[r2SCAN meta-GGA] tetragonal Mo₄Si₇ (space group P4̄c2), (101) facet: surface energy per unit area = 2.03 J/m²
[r2SCAN meta-GGA] Pd7Tl (space group P4/mmm): enthalpy of formation = -0.11 eV atom⁻¹
[r2SCAN meta-GGA] zinc-blende aluminium phosphide: density = 2.34 g/cc, energy above the lowest-energy combination of other phases = -587 meV per atom, atomisation energy per atom = 4.23 eV atom⁻¹; vs experimental value: density 2.4 g/cm³ (cubic, 300 K), cohesive energy 198 kcal/mol, or 4.29 eV per atom (zincblende)
[r2SCAN meta-GGA] Sc2ZrInP2S2 (space group R-3m), (0001) surface: surface energy per unit area = 0.06 J/m²
[r2SCAN meta-GGA] tetragonal Hf₁₈Si₁₉ (space group P4̄m2): computed Eg = 0.00 eV
[DFT (PBEsol)] trigonal Sc₉Sb₃N₈ (space group P3̄m1): density = 5.22 g/cc, energy above the lowest-energy combination of other phases = 30 meV per atom, DOS at EF = 0.18 per eV per atom
[DFT (PBEsol)] orthorhombic NiTaB (space group Cmcm): V/N = 10.9 Å³ per atom
[r2SCAN meta-GGA] monoclinic RuHf₆Sc₄C₈ (space group P2/m): enthalpy of formation = -0.84 eV atom⁻¹
[r2SCAN+rVV10] orthorhombic TiScSb (space group Pnma): average formation energy E_f for a vacancy set = 2.12 eV
[r2SCAN meta-GGA] monoclinic Re₂Mo₃W₃Zr₄ (space group C2/m), (111̄) facet: electron work function = 2.98 eV
[r2SCAN meta-GGA] hexagonal Ga₂Ni₃Ge (space group P6̄m2): energy above the lowest-energy combination of other phases = -13 meV per atom, DOS at EF = 0.50 per eV per atom
[r2SCAN meta-GGA] hexagonal CuOs₁₅ (space group P6̄m2), no spin: enthalpy of formation = 0.11 eV atom⁻¹
[HSE06 hybrid DFT] rhombohedral Sb₂Te₂S (space group R3̄m): computed Eg = 0.47 eV
[r2SCAN+rVV10] triclinic H₂S₅As₄ (space group P1̄), no spin: V/N = 22.4 Å³ per atom
[r2SCAN+rVV10] α-cadmium(II) sulfate (space group Pmn2₁): shear modulus G = 31 GPa, elastic modulus (E) = 83 GPa
[r2SCAN meta-GGA] tetragonal Sn₅Pt₃Ge (space group I4̄m2): shear modulus G = 26 GPa, elastic modulus (E) = 73 GPa
[r2SCAN+rVV10] monoclinic Hg₂₂Mg₈AgGdTe₃₂ (space group Cm): enthalpy of formation = -0.40 eV atom⁻¹
[r2SCAN meta-GGA] InBi (space group F-43m), (110) surface: CO₂ adsorption energy ΔE_ads in the molecular state from r2SCAN = -0.14 eV
[r2SCAN meta-GGA] orthorhombic Zn₃Tl₂Se₄ (space group Ibam): shear modulus G = 12 GPa, elastic modulus (E) = 32 GPa
[r2SCAN meta-GGA] monoclinic Ge₂Sb₂O₉ (space group C2/c): net magnetic moment μ = 0.00 Bohr magnetons per atom
[r2SCAN meta-GGA] padmaite (PdBiSe): V/N = 22.9 Å³ per atom
[r2SCAN meta-GGA] β-molybdenum diboride (space group R3̄m), (101̄4) facet, slab: large: E_ads(F) from r2SCAN = -1.38 eV
[r2SCAN+rVV10] cubic Ga₁₂Cs₆Ge₁₃Si₄Sb₅ (space group F4̄3m), (311) facet: surface energy per unit area = 0.70 J/m²
[r2SCAN+rVV10] monoclinic Mg₃TeSe₂ (space group Cc): enthalpy of formation = -1.30 eV atom⁻¹